triclinic Pb₂VO₂F₅ (P1̄), Ag-for-Pb substitution (Ag_{Pb}) (site 1 of 2), on 1 of 8 sublattice sites by LDA+U → net spin moment of the cell 1 μB, largest spin moment on one atom 0.456 μB
orthorhombic Rb₄Zn₂PbSn (Amm2), neutral Rb vacancy (V_{Rb}) (site 1 of 2), 32-atom simulation cell by DFT-PBEsol (remark: doubtful: the moment doesn't fit the electron count, so bands are partly filled on this k-mesh) → net spin moment of the cell 0.736 μB, largest spin moment on one atom 0.055 μB
K2Li2PbO4 (C2/m), neutral F interstitial, 27-atom cell by r2SCAN+rVV10 → net spin moment of the cell 1 μB, largest spin moment on one atom 0.658 μB
cubic Fe₃ZnC (Pm3̄m), neutral Zn vacancy (V_{Zn}), 35-atom simulation cell by DFT-PBEsol (remark: doubtful) → net spin moment of the cell 30.38 μB
rhombohedral MnIn₂GeO₆ (R3), neutral In vacancy (V_{In}) (site 2 of 2), 40-atom simulation cell by DFT-r2SCAN → net spin moment of the cell 17 μB, largest spin moment on one atom 4.313 μB
orthorhombic Mg₃V₂O₈ (Cmce), Sb-for-Mg substitution (Sb_{Mg}) (site 2 of 2), on 1 of 6 sublattice sites by DFT-PBEsol → net spin moment of the cell 1 μB, largest spin moment on one atom 0.310 μB
monoclinic Al₂BP₃ (Cm), neutral B vacancy (V_{B}) (site 2 of 2), 72-atom simulation cell by DFT-PBEsol (remark: doubtful) → net spin moment of the cell 0.233 μB, largest spin moment on one atom 0.039 μB
CdHg2S3 (I-4m2), neutral Cd vacancy, 30-atom cell by DFT-HSE06 (remark: doubtful) → net spin moment of the cell 0.250 μB, largest spin moment on one atom 0.039 μB
Ra2MgSb2 (Ibam), Ge substituting for Sb, 1 in 12 by r2SCAN+rVV10 → net spin moment of the cell 1 μB, largest spin moment on one atom 0.331 μB
orthorhombic ordered Cd₀.₂₅Zn₀.₇₅O (Pmm2), Ni-for-Zn substitution (Ni_{Zn}) (site 2 of 2), on 1 of 12 sublattice sites by ωB97X → net spin moment of the cell 2 μB, largest spin moment on one atom 1.701 μB
monoclinic ordered Cd₁.₅Zn₀.₅SnO₄ (Pm), neutral Zn antisite on the Sn site (Zn_{Sn}) (site 2 of 2), 28-atom simulation cell by optB88-vdW → net spin moment of the cell 0.000 μB, largest spin moment on one atom 0.000 μB
monoclinic Hf₂N₂O (C2/m), C-for-N substitution (C_{N}) (next to 4 Hf and 1 N), x_C = 8.33% by DFT-r2SCAN → net spin moment of the cell 0.999 μB, largest spin moment on one atom 0.256 μB
Ruddlesden–Popper Sr₃Ti₂O₇, Mo-for-Ti substitution (Mo_{Ti}), on 1 of 4 sublattice sites by DFT-PBEsol (remark: doubtful: the moment doesn't fit the electron count, so bands are partly filled on this k-mesh) → net spin moment of the cell 1.248 μB, largest spin moment on one atom 0.688 μB
ilmenite-type ZnSiO₃, Ni-for-Zn substitution (Ni_{Zn}), on 1 of 8 sublattice sites by SCAN+rVV10 → net spin moment of the cell 2 μB, largest spin moment on one atom 1.696 μB
NaC4N3 (P-1), B substituting for C (site 2 of 4), 12.5% B by DFT (LDA) (remark: doubtful) → net spin moment of the cell 0.158 μB, largest spin moment on one atom 0.065 μB
YCd2BiO6 (R3), neutral Cd vacancy (site 1 of 2), 40-atom cell by mBJ → net spin moment of the cell 2 μB, largest spin moment on one atom 0.433 μB
tetragonal SrTa₂O₆ (P4/mmm), neutral Ta vacancy (V_{Ta}), 36-atom simulation cell by DFT-r2SCAN → net spin moment of the cell 1 μB, largest spin moment on one atom 0.294 μB
Cs2K2HgSb2 (R-3m), Ag substituting for Hg, 1 in 4 by BEEF-vdW → net spin moment of the cell 0.999 μB, largest spin moment on one atom 0.108 μB
rhombohedral PbAl₂ZrO₆ (R3), neutral Zr antisite on the Pb site (Zr_{Pb}), 70-atom simulation cell by DFT (LDA) → net spin moment of the cell 1.999 μB, largest spin moment on one atom 0.558 μB
tetragonal ordered Cd₀.₂₅Zn₀.₇₅S (P4̄m2), As-for-S substitution (As_{S}) (next to 2 Cd and 2 Zn), x_As = 12.5% by DFT-r2SCAN (remark: doubtful) → net spin moment of the cell 0.354 μB, largest spin moment on one atom 0.118 μB
Ge2Si (P-3m1), neutral Ge vacancy (next to 3 Ge and 1 Si), 24-atom cell by DFT-r2SCAN → net spin moment of the cell 0.000 μB, largest spin moment on one atom 0.074 μB
trigonal MoZnInF₆ (P312), neutral interstitial Zn (Znᵢ), 27-atom simulation cell by DFT-r2SCAN → net spin moment of the cell 9 μB, largest spin moment on one atom 1.973 μB
MgZnSSe (Cm), Cu substituting for Zn (site 1 of 3), 1 in 9 by vdW-DF2 → net spin moment of the cell 0.989 μB, largest spin moment on one atom 0.282 μB
rutile-type ZrO₂, neutral H at an interstitial site (Hᵢ), 24-atom simulation cell by DFT-r2SCAN (remark: doubtful) → net spin moment of the cell 0.009 μB, largest spin moment on one atom 0.001 μB
trigonal ordered LiBa₀.₅Ca₀.₅P (P3̄m1), neutral P vacancy (V_{P}), 54-atom simulation cell by DFT-r2SCAN (remark: doubtful) → net spin moment of the cell 0.162 μB, largest spin moment on one atom 0.008 μB
α-cristobalite GeO2 (P41212), Br substituting for O, 1 in 16 by DFT-PBEsol → net spin moment of the cell 1 μB, largest spin moment on one atom 0.148 μB
hexagonal Ba₃Sb₂P (P6̄2m), Sn-for-Sb substitution (Sn_{Sb}), x_Sn = 25% by PBEsol+D3 (remark: doubtful: the moment doesn't fit the electron count, so bands are partly filled on this k-mesh) → net spin moment of the cell 0.849 μB, largest spin moment on one atom 0.114 μB
rhombohedral La₂GeI₂ (R3̄m), As-for-Ge substitution (As_{Ge}), on 1 of 7 sublattice sites by r2SCAN+D3(BJ) (remark: doubtful) → net spin moment of the cell 0.467 μB, largest spin moment on one atom 0.014 μB
ordered Zr₀.₅Ti₀.₅SeTe, Ta-for-Zr substitution (Ta_{Zr}) in a sheet, on 1 of 12 sublattice sites by DFT (LDA) (remark: doubtful) → net spin moment of the cell 1 μB, largest spin moment on one atom 0.102 μB
rhombohedral MgLa₂GeO₆ (R3̄), Bi-for-Ge substitution (Bi_{Ge}), on 1 of 7 sublattice sites by r2SCAN-L → net spin moment of the cell 1 μB, largest spin moment on one atom 0.260 μB
monoclinic ordered InP₀.₄As₀.₆ (Cm), neutral In vacancy (V_{In}) (site 5 of 5), 30-atom simulation cell by SCAN+rVV10 (remark: doubtful: the moment doesn't fit the electron count, so bands are partly filled on this k-mesh) → net spin moment of the cell 0.750 μB, largest spin moment on one atom 0.298 μB
3R-GaSe, Hf-for-Ga substitution (Hf_{Ga}) (site 2 of 2), on 1 of 14 sublattice sites by DFT (LDA) (remark: doubtful: the moment doesn't fit the electron count, so bands are partly filled on this k-mesh) → net spin moment of the cell 0.862 μB, largest spin moment on one atom 0.288 μB